When H at the coincidence interface of Cu(111) with N-terminated WC-type TaN(0001) (one solute atom per 0.66 nm², matched at 4:3 surface cells, rotated by 30°, TaN strained by -0.6% and -0.6%) is calculated with r2SCAN (remark: not checked against measurements; an idealized interface, with no sites tried inside the TaN; the fracture surfaces are metastable), the bulk-to-free-surface segregation energy of an interstitial solute in copper, onto the Cu fracture surface (negative ⇒ segregation favoured) is -0.77 eV.